DFT results

Li4Cd2PbSn (R-3m) by SevenNet-l3i5 (machine-learned potential) => formation energy -0.31 eV/atom
Sc2CO (R-3m) by r²SCAN => formation energy -2.18 eV/atom
Zr2CO (P6_3/mmc) by SevenNet-0 (machine-learned potential) => formation energy -1.71 eV/atom
ZrS2 (P42/nmc) by WC => formation energy -1.42 eV/atom [experiment: ZrS2 (trigonal, P-3m1): formation enthalpy -569 kJ/mol]
WReSe2Te2 (P3m1) by r2SCAN+rVV10 (remark: doubtful: it includes the strain energy of another functional's geometry) => formation energy -0.12 eV/atom
In5C3N (P63mc) by GGA-PBEsol => formation energy 0.78 eV/atom
In3NPAs (P3m1) by LDA => formation energy -0.02 eV/atom
GaAl11 (Amm2) by PET-MAD-S 1.6 (machine-learned potential) => formation energy 0.04 eV/atom
NbWMo2Se8 (Pmm2) by PBE+D3(BJ) => formation energy -0.69 eV/atom
CdMnS2 (Cm) by PET-OMat-S (machine-learned potential) => formation energy -0.60 eV/atom
L10 CoPt (P4/mmm) by vdW-DF-C09 => formation energy -0.07 eV/atom
Gd3NiGe2 (Pnma) by PBE+U => formation energy -0.76 eV/atom
ZrTi7Si8 (Pmmm) by GGA-PBEsol => formation energy -0.61 eV/atom
Ti3TaAl8 (Imm2) by GGA-PBEsol => formation energy -0.39 eV/atom
SnGe2S3 (P4/mmm) by MACE-MPA-0 (machine-learned potential) => formation energy -0.25 eV/atom
HfTiGe2 (Pmmn) by PET-OMat-S (machine-learned potential) => formation energy -0.48 eV/atom